[mBEEF] manganese aluminum (space group Pm-3m), Ir-for-Mn substitution (Ir(Mn)), site fraction 1/16: electronic DOS in a window of about ±0.4 eV centered on the Fermi energy = 0.611 states/eV per atom, spin polarization near the Fermi level = -25.07 %, total magnetization of the cell = 43.78 μB, max. atomic spin moment m_s = 3.069 μB
[HSE06] TiCr (space group P6_3/mmc), Fe-for-Cr substitution (Fe(Cr)), site fraction 1/18 (remark: doubtful: the cells may differ in a second way, such as a distortion that only some of them made, so their differences needn't come from the stated change): electronic DOS in a window of about ±0.4 eV centered on the Fermi energy = 0.781 states/eV per atom
[PBEsol] ZrCoCu4 (space group F-43m), neutral Co vacancy, 24-atom cell: electronic DOS in a window of about ±0.4 eV centered on the Fermi energy = 0.687 states/eV per atom, spin polarization near the Fermi level = -26.35 %, max. atomic spin moment m_s = 0.734 μB
[r2SCAN] L12 TiCo3 (space group Pm-3m), Ga substituting for Co, 1 in 24 (remark: doubtful: the cells may differ in a second way, such as a distortion that only some of them made, so their differences needn't come from the stated change): electronic DOS in a window of about ±0.4 eV centered on the Fermi energy = 0.692 states/eV per atom, spin polarization near the Fermi level = -80.23 %, total magnetization of the cell = 19.2 μB, max. atomic spin moment m_s = 1.765 μB
[r2SCAN] Hf6IrSb2 (space group P31m), neutral Hf vacancy (13-fold site), 27-atom cell: electronic DOS in a window of about ±0.4 eV centered on the Fermi energy = 0.709 states/eV per atom
[HSEsol] Ta5WTiC7 (space group R3m): electronic DOS in a window of about ±0.4 eV centered on the Fermi energy = 0.270 states/eV per atom
[SCAN+rVV10] Mg2Pt5Au (space group Pbam), neutral Au vacancy, 32-atom cell: electronic DOS in a window of about ±0.4 eV centered on the Fermi energy = 0.691 states/eV per atom
[HISS] NbAu2 (space group I4/mmm), neutral Au vacancy, 27-atom cell: electronic DOS in a window of about ±0.4 eV centered on the Fermi energy = 0.559 states/eV per atom